ScAuLiAl in F-43m, no. 216; DFT (PBEsol); electron band mass 0.83 m0
Zr3Pd4Sb4 in I-42m, no. 121; DFT (PBEsol); electron band mass 0.52 m0
WMoS3Se, ultrathin sheet, +2% in-plane uniaxial strain perpendicular to the shortest lattice vector, other dimensions fixed; revTPSS; electron band mass 0.37 m0
potassium fluorozirconate in P-62m, no. 189; mBEEF (remark: doubtful); electron band mass 2.79 m0
C6H10Cl4N4Ni in P-1, no. 2; r²SCAN+D3(BJ) (remark: doubtful); electron band mass 2.58 m0
As4Se2S3 in C2/c, no. 15; PBEsol+D3; electron band mass 0.55 m0
delafossite cuprous aluminate in R-3m, no. 166, +2% strain along [0001], no Poisson relaxation; DFT (LDA); electron band mass 0.68 m0
Sr2MoO5 in I4mm, no. 107; DFT (r2SCAN); electron band mass 3.35 m0
Mg4TiSnO8 in P-1, no. 2; DFT (PBEsol); electron band mass 0.88 m0
LaMnSbO6 in P312, no. 149; DFT (PBEsol); electron band mass 1.12 m0
Na4HgP2 in R-3m, no. 166, uniaxial [0001] strain of +1.5%; PBEsol+D3(BJ); electron band mass 0.21 m0
Mg2CdZnO4 in P3m1, no. 156, +1.2% (0001) biaxial strain; DFT (r2SCAN); electron band mass 0.30 m0
Zn4Te2SSe in Cm, no. 8; DFT (r2SCAN); electron band mass 0.16 m0
C14H8S2 in P21/c; r²SCAN+D4; electron band mass 1.97 m0
Mg2Cd3S3Se2 in Imm2, no. 44, uniaxial [001] strain of +0.5%; DFT (r2SCAN); electron band mass 0.19 m0
Sn4SSe2Te in R3m, no. 160; DFT (r2SCAN) (remark: doubtful: the gap is so narrow that the bands may be inverted); electron band mass 0.15 m0